1. the aqueous equilibrium [Ni(C2H8N2)(H2O)4]²⁺ + C2H8N2 ⇌ [Ni(C2H8N2)2(H2O)2]²⁺ + 2 H2O, ligand, in any protonation state: ethylenediamine: PBE0-D3(BJ)/SMD//B3LYP-D4 with no outer waters (remark: the same calculation in ωB97M-V/SMD missed its lab check; the method's mean absolute error on like measurements is 8.8 log units) log stability constant (log₁₀ K) at 25 °C 12.6
2. reaction [Fe(H2O)6]²⁺ + C2H2N3⁻ ⇌ [Fe(C2H2N3)(H2O)5]⁺ + H2O in aqueous solution, ligand, in any protonation state: 1,2,4-triazole: PBE0-D3(BJ)/SMD//B3LYP-D4 with 12 explicit outer waters (remark: the same calculation in ωB97M-V/SMD missed its lab check; the method's mean absolute error on like measurements is 2.2 log units) log stability constant (log₁₀ K) at 25 °C 5.5
3. solution-phase equilibrium C3H6NO3⁻ + [Ni(H2O)6]²⁺ ⇌ [Ni(C3H6NO3)(H2O)4]⁺ + 2 H2O (solvent: water), ligand, in any protonation state: L-serinate: ωB97M-V/SMD//B3LYP-D4 with 12 explicit outer waters (remark: this method missed its lab check; the method's mean absolute error on like measurements is 1.8 log units) log stability constant (log₁₀ K) at 25 °C 10.5, ΔrG° at 25 °C -59.7 kJ/mol
4. solution-phase equilibrium H2PO4⁻ + [Sr(H2O)9]²⁺ ⇌ [Sr(H2PO4)(H2O)7]⁺ + 2 H2O (solvent: water), ligand, in any protonation state: phosphate: ωB97M-V/SMD//B3LYP-D4 with 12 explicit outer waters (remark: this method missed its lab check; the method's mean absolute error on like measurements is 1.8 log units) log stability constant (log₁₀ K) at 25 °C -0.9, ΔrG° at 25 °C 5.3 kJ/mol